DFT results

Task: estimate the ωB97M-V/C-PCM//B3LYP-D4 result for the aqueous cleavage of the Zr-O bond of Zr(OH)3-OZr(OH)3 (a cluster model of ZrO2) by acid hydrolysis with H3O⁺ (3 further explicit waters, etchant at 1 mol/L, hydrolysis) (remark: this method missed its lab check; includes the metal's uptake of water; the metal may hold too few waters; forms with a further bridge, which can be much lower, were left out).
Answer: Gibbs energy of the reactant complex relative to the separated reactants (25 °C) -120.8 kJ/mol, Gibbs energy of the transition state relative to the separated reactants (Zr-O breaks, 25 °C) -29.4 kJ/mol and Gibbs energy of the product complex relative to the separated reactants (25 °C) -109.7 kJ/mol

Task: estimate the PBE0-D3(BJ)/SMD//B3LYP-D4 result for the Si–F bond-breaking reaction of Si(OH)2F-F with water in the aqueous phase (3 additional explicit water molecules, pure water, associative mechanism) (remark: this method missed its lab check).
Answer: Gibbs energy of the reactant complex relative to the separated reactants (25 °C) 0.3 kJ/mol, Gibbs energy of the first transition state relative to the separated reactants (Si-O forms, 25 °C) 28.4 kJ/mol, Gibbs energy of the first intermediate relative to the separated reactants (adduct, 25 °C) 15.7 kJ/mol, Gibbs energy of the second transition state relative to the separated reactants (H transfer, 25 °C) 24.5 kJ/mol, Gibbs energy of the second intermediate relative to the separated reactants (adduct, 25 °C) 24.5 kJ/mol and Gibbs energy of the third transition state relative to the separated reactants (Si-F breaks and 2 H transfers, 25 °C) 43.9 kJ/mol

Q: What does LC-ωPBE-D3(BJ)/SMD//B3LYP-D4 give for the aqueous cleavage of the Si-O bond of SiH2(OH)-OSiH3 (a cluster model of hydrogen silsesquioxane) by H3PO4 (3 further explicit waters, etchant at 1 mol/L, associative path) (remark: this method missed its lab check)?
A: The Gibbs energy of the reactant complex relative to the separated reactants (25 °C) is 21.9 kJ/mol, the Gibbs energy of the first transition state relative to the separated reactants (Si-O forms, 25 °C) is 66.2 kJ/mol, the Gibbs energy of the intermediate relative to the separated reactants (adduct, 25 °C) is 60.4 kJ/mol, the Gibbs energy of the second transition state relative to the separated reactants (Si-O breaks and H transfer, 25 °C) is 59.5 kJ/mol and the Gibbs energy of the product complex relative to the separated reactants (25 °C) is 35.3 kJ/mol.

Task: estimate the ωB97M-V/SMD//B3LYP-D4 result for the aqueous cleavage of the Si-C bond of Si(OH)3-CH2SiH3 (a cluster model of SiC or SiCO) by OH⁻ (4 further explicit waters, etchant at 1 mol/L, associative path) (remark: this method missed its lab check).
Answer: Gibbs energy of the reactant complex relative to the separated reactants (25 °C) -14.1 kJ/mol, Gibbs energy of the first transition state relative to the separated reactants (Si-O forms and H transfer, 25 °C) 48.8 kJ/mol, Gibbs energy of the intermediate relative to the separated reactants (adduct, 25 °C) 26.7 kJ/mol, Gibbs energy of the second transition state relative to the separated reactants (Si-C breaks and H transfer, 25 °C) 90.4 kJ/mol and Gibbs energy of the product complex relative to the separated reactants (25 °C) -87.5 kJ/mol

Task: estimate the PBE0-D3(BJ)/SMD//B3LYP-D4 result for the aqueous oxidation of the Si-Si bond of SiH(GeH3)(SiH3)-SiH3 (a cluster model of SiGe) by peracetic acid (single-step oxidation in 1 M etchant, 3 extra water molecules treated explicitly) (remark: this method missed its lab check).
Answer: Gibbs energy of the reactant complex relative to the separated reactants (25 °C) 21.7 kJ/mol, Gibbs energy of the transition state relative to the separated reactants (2 Si-O bonds form, Si-Si breaks, O-O breaks and 4 H transfers, 25 °C) 100.7 kJ/mol and Gibbs energy of the product complex relative to the separated reactants (25 °C) -431.6 kJ/mol

Task: estimate the ωB97M-V/SMD//B3LYP-D4 result for the aqueous reaction Si(NH2)3-NHSiH3 + F⁻ + NH4⁺ (Si–N cleavage, silicon nitride cluster model) (associative reaction path, 1 M etchant as a preformed complex, 3 added explicit waters) (remark: this method missed its lab check).
Answer: Gibbs energy of the reactant complex relative to the separated reactants (25 °C) 25.8 kJ/mol, Gibbs energy of the first transition state relative to the separated reactants (Si-F forms, 25 °C) 56.6 kJ/mol, Gibbs energy of the first intermediate relative to the separated reactants (adduct, 25 °C) 38.4 kJ/mol, Gibbs energy of the second transition state relative to the separated reactants (H transfer, 25 °C) 50.8 kJ/mol, Gibbs energy of the second intermediate relative to the separated reactants (adduct, 25 °C) 24.3 kJ/mol and Gibbs energy of the product complex relative to the separated reactants (25 °C) -42.9 kJ/mol

Task: estimate the ωB97M-V/C-PCM//B3LYP-D4 result for the aqueous cleavage of the Si-O bond of Si(OSi(OH)3)2(OH)-OSi(OH)3 (a cluster model of SiO2) by HF2⁻ (3 further explicit waters, etchant at 1 mol/L, associative path) (remark: this method missed its lab check).
Answer: Gibbs energy of the reactant complex relative to the separated reactants (25 °C) -7.6 kJ/mol, Gibbs energy of the first transition state relative to the separated reactants (Si-F forms and H transfer, 25 °C) 45.4 kJ/mol, Gibbs energy of the intermediate relative to the separated reactants (adduct, 25 °C) 21.7 kJ/mol, Gibbs energy of the second transition state relative to the separated reactants (Si-O breaks and H transfer, 25 °C) 37.3 kJ/mol and Gibbs energy of the product complex relative to the separated reactants (25 °C) 1.4 kJ/mol

Task: estimate the PBE0-D3(BJ)/SMD//B3LYP-D4 result for the aqueous cleavage of the Ge-H bond of GeH(GeH3)2-H (a cluster model of germanium) by HF2⁻ with NH4⁺ (direct mechanism with no adduct intermediate, 3 additional explicit waters, preformed etchant complex at 1 mol/L) (remark: this method missed its lab check).
Answer: Gibbs energy of the reactant complex relative to the separated reactants (25 °C) 23.0 kJ/mol, Gibbs energy of the transition state relative to the separated reactants (2 Ge-F bonds form, Ge-H breaks and H transfer, 25 °C) 130.8 kJ/mol and Gibbs energy of the product complex relative to the separated reactants (25 °C) 37.3 kJ/mol

Task: estimate the PBE0-D3(BJ)/SMD//B3LYP-D4 result for the reaction of the HF2⁻ anion with Ge(SiH3)(OH)2–SiH3 (model compound for SiGe) that cleaves the Ge–Si linkage in water (1 M etchant, 3 more waters treated explicitly, associative channel) (remark: this method missed its lab check).
Answer: Gibbs energy of the reactant complex relative to the separated reactants (25 °C) 16.0 kJ/mol, Gibbs energy of the first transition state relative to the separated reactants (Ge-F forms, 25 °C) 53.1 kJ/mol, Gibbs energy of the first intermediate relative to the separated reactants (adduct, 25 °C) 32.6 kJ/mol, Gibbs energy of the second transition state relative to the separated reactants (Ge-Si breaks, 25 °C) 130.4 kJ/mol, Gibbs energy of the second intermediate relative to the separated reactants (with the bond broken and a new group on the center, 25 °C) 121.7 kJ/mol and Gibbs energy of the third transition state relative to the separated reactants (H transfer, 25 °C) 124.1 kJ/mol

Q: What does ωB97M-V/C-PCM//B3LYP-D4 give for the aqueous cleavage of the Si-O bond of Si(OH)3-OH by HO2⁻ (keeping its O-O bond) (1 M etchant, 3 more waters treated explicitly, associative channel) (remark: this method missed its lab check)?
A: The Gibbs energy of the reactant complex relative to the separated reactants (25 °C) is -15.6 kJ/mol, the Gibbs energy of the first transition state relative to the separated reactants (Si-O forms, 25 °C) is 21.0 kJ/mol, the Gibbs energy of the intermediate relative to the separated reactants (adduct, 25 °C) is 3.2 kJ/mol, the Gibbs energy of the second transition state relative to the separated reactants (Si-O breaks and H transfer, 25 °C) is 45.5 kJ/mol and the Gibbs energy of the product complex relative to the separated reactants (25 °C) is -3.9 kJ/mol.

Q: What does PBE0-D3(BJ)/SMD//B3LYP-D4 give for the wet-etch reaction in which aqueous F⁻ breaks the Si-H bond of a SiH(GeH3)F-H cluster modeling SiGe (1 M etchant, 3 more waters treated explicitly, associative channel) (remark: this method missed its lab check)?
A: The Gibbs energy of the reactant complex relative to the separated reactants (25 °C) is 40.1 kJ/mol, the Gibbs energy of the intermediate relative to the separated reactants (adduct, 25 °C) is 5.2 kJ/mol, the Gibbs energy of the second transition state relative to the separated reactants (Si-O forms, Si-H breaks and 2 H transfers, 25 °C) is 88.7 kJ/mol and the Gibbs energy of the product complex relative to the separated reactants (25 °C) is -69.6 kJ/mol.

Q: What does PBE0-D3(BJ)/SMD//B3LYP-D4 give for the reaction of the HF2⁻ anion with Si(NH2)3–CH2SiH3 (model compound for SiCN) that cleaves the Si–C linkage in water (1 M etchant, 3 more waters treated explicitly, associative channel) (remark: this method missed its lab check)?
A: The Gibbs energy of the reactant complex relative to the separated reactants (25 °C) is 11.1 kJ/mol, the Gibbs energy of the first transition state relative to the separated reactants (Si-F forms, 25 °C) is 31.8 kJ/mol, the Gibbs energy of the first intermediate relative to the separated reactants (adduct, 25 °C) is -16.0 kJ/mol, the Gibbs energy of the second transition state relative to the separated reactants (Si-O forms and H transfer, 25 °C) is 75.5 kJ/mol, the Gibbs energy of the second intermediate relative to the separated reactants (adduct, 25 °C) is 3.8 kJ/mol and the Gibbs energy of the third transition state relative to the separated reactants (Si-C breaks and H transfer, 25 °C) is 96.1 kJ/mol.

Task: estimate the ωB97M-V/C-PCM//B3LYP-D4 result for the aqueous cleavage of the Ge-Si bond of GeH2(SiH3)-SiH3 (a cluster model of SiGe) by NH3 (3 further explicit waters, etchant at 1 mol/L, direct path with no adduct) (remark: this method missed its lab check).
Answer: Gibbs energy of the reactant complex relative to the separated reactants (25 °C) 37.2 kJ/mol, Gibbs energy of the intermediate relative to the separated reactants (with the bond broken and a new group on the center, 25 °C) 169.7 kJ/mol, Gibbs energy of the second transition state relative to the separated reactants (2 H transfers, 25 °C) 183.1 kJ/mol and Gibbs energy of the product complex relative to the separated reactants (25 °C) 45.1 kJ/mol

Task: estimate the LC-ωPBE-D3(BJ)/SMD//B3LYP-D4 result for the aqueous cleavage of the Si-O bond of Si(OSiH3)(OH)F-OSiH3 (a cluster model of SiO2) by F⁻ (3 further explicit waters, etchant at 1 mol/L, associative path) (remark: this method missed its lab check).
Answer: Gibbs energy of the reactant complex relative to the separated reactants (25 °C) 19.6 kJ/mol, Gibbs energy of the first transition state relative to the separated reactants (Si-F forms, 25 °C) 37.3 kJ/mol, Gibbs energy of the intermediate relative to the separated reactants (adduct, 25 °C) 9.8 kJ/mol, Gibbs energy of the second transition state relative to the separated reactants (Si-O breaks, 25 °C) 80.0 kJ/mol and Gibbs energy of the product complex relative to the separated reactants (25 °C) 22.7 kJ/mol

Task: estimate the ωB97M-V/SMD//B3LYP-D4 result for the aqueous cleavage of the Sn-O bond of Sn(OH)3-OGa(OH)2(H2O) (a cluster model of an oxide of In, Ga, Zn or Sn, such as IGZO or ITO) by HF2⁻ (explicit solvation by 3 further H2O, 1 mol dm⁻³ etchant, mechanism in which the metal first coordinates the new ligand) (remark: this method missed its lab check; includes the metal's uptake of water; the metal may hold too few waters; forms with a further bridge, which can be much lower, were left out).
Answer: Gibbs energy of the reactant complex relative to the separated reactants (25 °C) -58.0 kJ/mol, Gibbs energy of the first transition state relative to the separated reactants (Sn-F forms, 25 °C) -16.7 kJ/mol, Gibbs energy of the intermediate relative to the separated reactants (with the bond whole and a new group other than water on the metal, 25 °C) -87.0 kJ/mol, Gibbs energy of the second transition state relative to the separated reactants (Sn-O breaks, 25 °C) -43.3 kJ/mol and Gibbs energy of the product complex relative to the separated reactants (25 °C) -99.9 kJ/mol

Q: What does ωB97M-V/SMD//B3LYP-D4 give for the wet-etch step in which NH3 in water breaks the Si-Ge bond of the SiGe cluster model SiH2(GeH3)-GeH3 (direct reaction in 1 M etchant without forming an adduct, 3 extra explicit solvent waters) (remark: this method missed its lab check)?
A: The Gibbs energy of the reactant complex relative to the separated reactants (25 °C) is 27.6 kJ/mol, the Gibbs energy of the intermediate relative to the separated reactants (with the bond broken and a new group on the center, 25 °C) is 110.0 kJ/mol, the Gibbs energy of the second transition state relative to the separated reactants (H transfer, 25 °C) is 124.9 kJ/mol and the Gibbs energy of the product complex relative to the separated reactants (25 °C) is -10.1 kJ/mol.

Task: estimate the ωB97M-V/SMD//B3LYP-D4 result for the reaction with liquid water that breaks the Ta–N bond in a TaO(OH)2-NHTaO(OH)2 cluster representing the oxidized surface of tantalum nitride (neat H₂O, hydrolytic route, 3 added explicit H₂O) (remark: this method missed its lab check; includes the metal's uptake of water; the metal may hold too few waters; forms with a further bridge, which can be much lower, were left out).
Answer: Gibbs energy of the reactant complex relative to the separated reactants (25 °C) -109.6 kJ/mol, Gibbs energy of the transition state relative to the separated reactants (Ta-N breaks, 25 °C) -65.9 kJ/mol and Gibbs energy of the product complex relative to the separated reactants (25 °C) -127.4 kJ/mol

Q: What does ωB97M-V/C-PCM//B3LYP-D4 give for the aqueous cleavage of the Si-Sn bond of Si(OH)3-SnH3 (a cluster model of SiGeSn) by HF2⁻ (3 further explicit waters, etchant at 1 mol/L, associative path) (remark: this method missed its lab check)?
A: The Gibbs energy of the reactant complex relative to the separated reactants (25 °C) is 6.3 kJ/mol, the Gibbs energy of the first transition state relative to the separated reactants (Si-F forms, 25 °C) is 43.8 kJ/mol, the Gibbs energy of the first intermediate relative to the separated reactants (adduct, 25 °C) is 15.5 kJ/mol, the Gibbs energy of the second intermediate relative to the separated reactants (with the bond broken and a new group on the center, 25 °C) is -29.1 kJ/mol, the Gibbs energy of the third transition state relative to the separated reactants (H transfer, 25 °C) is -21.6 kJ/mol and the Gibbs energy of the product complex relative to the separated reactants (25 °C) is -89.9 kJ/mol.

Task: estimate the DLPNO-CCSD(T)/CBS//B3LYP-D4 plus ωB97M-V/SMD solvation result for the aqueous oxidation of the Ge-Si bond of GeH2(OH)-SiH3 (a cluster model of SiGe) by HO2⁻ (3 further explicit waters, etchant at 1 mol/L, multistep oxidation) (remark: this method missed its lab check).
Answer: Gibbs energy of the reactant complex relative to the separated reactants (25 °C) 12.8 kJ/mol, Gibbs energy of the first transition state relative to the separated reactants (Si-O forms and H transfer, 25 °C) 36.3 kJ/mol, Gibbs energy of the intermediate relative to the separated reactants (with the bond whole, 25 °C) 12.1 kJ/mol, Gibbs energy of the second transition state relative to the separated reactants (Ge-O forms, Ge-Si breaks and O-O breaks, 25 °C) 25.8 kJ/mol and Gibbs energy of the product complex relative to the separated reactants (25 °C) -459.7 kJ/mol

Task: estimate the PBE0-D3(BJ)/SMD//B3LYP-D4 result for Si-Si bond cleavage in SiH(OSiH3)2-SiH3 (a cluster model of the native oxide on silicon) by OH⁻ in aqueous solution (1 M etchant, 3 more waters treated explicitly, associative channel) (remark: this method missed its lab check).
Answer: Gibbs energy of the reactant complex relative to the separated reactants (25 °C) 42.2 kJ/mol, Gibbs energy of the first intermediate relative to the separated reactants (adduct, 25 °C) 1.2 kJ/mol, Gibbs energy of the second transition state relative to the separated reactants (Si-Si breaks, 25 °C) 19.3 kJ/mol, Gibbs energy of the second intermediate relative to the separated reactants (with the bond broken and a new group on the center, 25 °C) -8.9 kJ/mol and Gibbs energy of the product complex relative to the separated reactants (25 °C) -112.9 kJ/mol

Q: What does r2SCAN-D4/SMD//B3LYP-D4 give for NH3-assisted hydrolysis of the Al–N bond in the AlN cluster model Al(OH)2(H2O)-NHAl(OH)2(H2O) in aqueous solution (hydrolysis reaction, 3 additional explicit waters, etchant concentration 1 mol/L) (remark: this method missed its lab check; includes the metal's uptake of water; the metal may hold too few waters; forms with a further bridge, which can be much lower, were left out)?
A: The Gibbs energy of the reactant complex relative to the separated reactants (25 °C) is -31.4 kJ/mol, the Gibbs energy of the transition state relative to the separated reactants (Al-N breaks and H transfer, 25 °C) is 15.4 kJ/mol and the Gibbs energy of the product complex relative to the separated reactants (25 °C) is -71.8 kJ/mol.

Task: estimate the ωB97M-V/SMD//B3LYP-D4 result for Si–H bond oxidation in Si(OH)2F-H by aqueous peracetic acid (PAA) (explicit solvation by 3 extra waters, 1 molar etchant, oxidation in more than one elementary step) (remark: this method missed its lab check).
Answer: Gibbs energy of the reactant complex relative to the separated reactants (25 °C) 14.6 kJ/mol, Gibbs energy of the first transition state relative to the separated reactants (Si-O forms and H transfer, 25 °C) 47.5 kJ/mol, Gibbs energy of the intermediate relative to the separated reactants (adduct, 25 °C) 43.2 kJ/mol and Gibbs energy of the product complex relative to the separated reactants (25 °C) -436.1 kJ/mol

Task: estimate the ωB97M-V/SMD//B3LYP-D4 result for the aqueous cleavage of the Si-O bond of Si(OH)3-OAl(OH)3⁻ (a cluster model of a silicate of Al) by acid hydrolysis with H3O⁺ (3 further explicit waters, etchant at 1 mol/L, associative path) (remark: this method missed its lab check; includes the metal's uptake of water; the metal may hold too few waters; forms with a further bridge, which can be much lower, were left out).
Answer: Gibbs energy of the reactant complex relative to the separated reactants (25 °C) -22.1 kJ/mol, Gibbs energy of the first intermediate relative to the separated reactants (adduct, 25 °C) 45.7 kJ/mol, Gibbs energy of the second transition state relative to the separated reactants (2 H transfers, 25 °C) 63.6 kJ/mol, Gibbs energy of the second intermediate relative to the separated reactants (adduct, 25 °C) 50.5 kJ/mol and Gibbs energy of the product complex relative to the separated reactants (25 °C) 5.9 kJ/mol

Task: estimate the LC-ωPBE-D3(BJ)/SMD//B3LYP-D4 result for the aqueous cleavage of the Si-O bond of Si-OH at a corner of the cage Si4O6, whose other corners bear H (a cluster model of SiO2) by HF2⁻ (1 M etchant, 3 more waters treated explicitly, associative channel) (remark: this method missed its lab check).
Answer: Gibbs energy of the reactant complex relative to the separated reactants (25 °C) 18.6 kJ/mol, Gibbs energy of the first transition state relative to the separated reactants (Si-F forms and H transfer, 25 °C) 41.3 kJ/mol, Gibbs energy of the first intermediate relative to the separated reactants (adduct, 25 °C) 10.4 kJ/mol, Gibbs energy of the second transition state relative to the separated reactants (Si-O forms and H transfer, 25 °C) 26.6 kJ/mol, Gibbs energy of the second intermediate relative to the separated reactants (adduct, 25 °C) 8.5 kJ/mol and Gibbs energy of the third transition state relative to the separated reactants (Si-O breaks and H transfer, 25 °C) 26.9 kJ/mol

Q: What does LC-ωPBE-D3(BJ)/SMD//B3LYP-D4 give for the aqueous cleavage of the Si-H bond of Si(OSiH3)(SiH3)(OH)-H (a cluster model of silicon with oxygen) by water (3 additional explicit water molecules, pure water, associative mechanism) (remark: this method missed its lab check)?
A: The Gibbs energy of the reactant complex relative to the separated reactants (25 °C) is 13.9 kJ/mol, the Gibbs energy of the first transition state relative to the separated reactants (Si-O forms and 2 H transfers, 25 °C) is 82.1 kJ/mol, the Gibbs energy of the intermediate relative to the separated reactants (adduct, 25 °C) is 81.3 kJ/mol, the Gibbs energy of the second transition state relative to the separated reactants (Si-H breaks and H transfer, 25 °C) is 94.0 kJ/mol and the Gibbs energy of the product complex relative to the separated reactants (25 °C) is -72.7 kJ/mol.

Q: What does r2SCAN-D4/SMD//B3LYP-D4 give for OH⁻-mediated Si–Si scission of Si(GeH3)(SiH3)(OH)-SiH3 (a cluster representing SiGe) in aqueous medium (1 M etchant, 3 more waters treated explicitly, associative channel) (remark: this method missed its lab check)?
A: The Gibbs energy of the reactant complex relative to the separated reactants (25 °C) is -19.8 kJ/mol, the Gibbs energy of the first transition state relative to the separated reactants (Si-O forms, 25 °C) is 37.9 kJ/mol, the Gibbs energy of the first intermediate relative to the separated reactants (adduct, 25 °C) is 3.5 kJ/mol, the Gibbs energy of the second transition state relative to the separated reactants (Si-Si breaks, 25 °C) is 33.5 kJ/mol, the Gibbs energy of the second intermediate relative to the separated reactants (with the bond broken and a new group on the center, 25 °C) is 5.9 kJ/mol and the Gibbs energy of the third transition state relative to the separated reactants (H transfer, 25 °C) is -3.1 kJ/mol.

Q: What does r2SCAN-D4/SMD//B3LYP-D4 give for wet-chemical oxidation by aqueous HO2⁻ of the Ge-H bond in Ge(GeH3)(OH)2-H (cluster model for germanium) (explicit solvation by 3 extra waters, 1 molar etchant, oxidation in more than one elementary step) (remark: this method missed its lab check)?
A: The Gibbs energy of the reactant complex relative to the separated reactants (25 °C) is 1.2 kJ/mol, the Gibbs energy of the first transition state relative to the separated reactants (Ge-O forms and H transfer, 25 °C) is 17.7 kJ/mol, the Gibbs energy of the intermediate relative to the separated reactants (adduct, 25 °C) is 12.2 kJ/mol, the Gibbs energy of the second transition state relative to the separated reactants (H-O forms, Ge-H breaks and O-O breaks, 25 °C) is 58.5 kJ/mol and the Gibbs energy of the product complex relative to the separated reactants (25 °C) is -375.7 kJ/mol.

Q: What does ωB97M-V/C-PCM//B3LYP-D4 give for the aqueous cleavage of the Si-C bond of SiF-CH2 at a corner of the cage Si4(CH2)6, whose other corners bear H (a cluster model of SiC) by HF2⁻ (1 M etchant, 3 more waters treated explicitly, associative channel) (remark: this method missed its lab check)?
A: The Gibbs energy of the reactant complex relative to the separated reactants (25 °C) is 38.5 kJ/mol, the Gibbs energy of the first transition state relative to the separated reactants (Si-F forms, 25 °C) is 102.2 kJ/mol, the Gibbs energy of the intermediate relative to the separated reactants (adduct, 25 °C) is 97.6 kJ/mol, the Gibbs energy of the second transition state relative to the separated reactants (Si-C breaks and H transfer, 25 °C) is 164.9 kJ/mol and the Gibbs energy of the product complex relative to the separated reactants (25 °C) is -21.6 kJ/mol.

Task: estimate the PBE0-D3(BJ)/SMD//B3LYP-D4 result for the aqueous cleavage of the Si-Cl bond of SiH3-Cl by OH⁻ (3 further explicit waters, etchant at 1 mol/L, direct path with no adduct) (remark: this method missed its lab check).
Answer: Gibbs energy of the reactant complex relative to the separated reactants (25 °C) 32.6 kJ/mol and Gibbs energy of the product complex relative to the separated reactants (25 °C) -85.2 kJ/mol

Q: What does ωB97M-V/C-PCM//B3LYP-D4 give for aqueous Si-N bond scission in Si(NH2)2(OH)-NHSiH3 (a cluster representing silicon nitride) by H3PO4 in the presence of H3O⁺ (associative reaction path, 1 M etchant as a preformed complex, 3 added explicit waters) (remark: this method missed its lab check)?
A: The Gibbs energy of the reactant complex relative to the separated reactants (25 °C) is -30.3 kJ/mol, the Gibbs energy of the first transition state relative to the separated reactants (Si-O forms, 25 °C) is -33.2 kJ/mol, the Gibbs energy of the first intermediate relative to the separated reactants (adduct, 25 °C) is -98.2 kJ/mol, the Gibbs energy of the second transition state relative to the separated reactants (H transfer, 25 °C) is -34.4 kJ/mol, the Gibbs energy of the second intermediate relative to the separated reactants (adduct, 25 °C) is -63.8 kJ/mol and the Gibbs energy of the third transition state relative to the separated reactants (H transfer, 25 °C) is -47.3 kJ/mol.

Task: estimate the ωB97M-V/SMD//B3LYP-D4 result for the aqueous cleavage of the Si-O bond of SiH2(SiH3)-OH (a cluster model of silicon) by HF2⁻ (1 M etchant, 3 more waters treated explicitly, associative channel) (remark: this method missed its lab check).
Answer: Gibbs energy of the reactant complex relative to the separated reactants (25 °C) 19.7 kJ/mol, Gibbs energy of the first transition state relative to the separated reactants (Si-F forms, 25 °C) 54.7 kJ/mol, Gibbs energy of the intermediate relative to the separated reactants (adduct, 25 °C) 28.0 kJ/mol, Gibbs energy of the second transition state relative to the separated reactants (Si-O breaks and 2 H transfers, 25 °C) 44.1 kJ/mol and Gibbs energy of the product complex relative to the separated reactants (25 °C) -8.8 kJ/mol

Q: What does ωB97M-V/SMD//B3LYP-D4 give for OH⁻-mediated Ge–Ge scission of GeH(GeH3)(SiH3)-GeH3 (a cluster representing SiGe) in aqueous medium (direct reaction in 1 M etchant without forming an adduct, 3 extra explicit solvent waters) (remark: this method missed its lab check)?
A: The Gibbs energy of the reactant complex relative to the separated reactants (25 °C) is 27.4 kJ/mol, the Gibbs energy of the first transition state relative to the separated reactants (Ge-O forms, Ge-Ge breaks and H transfer, 25 °C) is 92.5 kJ/mol, the Gibbs energy of the intermediate relative to the separated reactants (with the bond broken and a new group on the center, 25 °C) is 86.5 kJ/mol, the Gibbs energy of the second transition state relative to the separated reactants (H transfer, 25 °C) is 115.7 kJ/mol and the Gibbs energy of the product complex relative to the separated reactants (25 °C) is 44.4 kJ/mol.